Simulation summary

HSE gives Zn_Y in cubic Y₂O₃ (remark: the host may rearrange around Zn_Y(+1)) an E(+1/0) - E_VBM of 0.82 eV and an E_CBM - E(+1/0) of 4.84 eV.
r²SCAN with HSE06 band edges predicts that N_O in AgSO₃F [P2₁] (site 2a at 0.06 0.27 0.75) (remark: further charges may be stable) has an E(0/-1) - E_VBM of 2.27 eV and an E_CBM - E(0/-1) of 2.12 eV.
DD-RSH-CAM predicts that Seᵢ in ordered MgSe₀.₂S₀.₈ [I4/mmm] has an E(+2/+1) - E_VBM of 0.53 eV, an E_CBM - E(+2/+1) of 3.58 eV, an E(+1/0) - E_VBM of 1.04 eV, an E_CBM - E(+1/0) of 3.07 eV, an E(0/-2) - E_VBM of 3.86 eV and an E_CBM - E(0/-2) of 0.25 eV.
r²SCAN+rVV10 with HSE06 band edges gives Sr_Ag in AgGaSiSe₄ [I-4] an E(+1/-1) - E_VBM of 2.02 eV and an E_CBM - E(+1/-1) of 0.62 eV.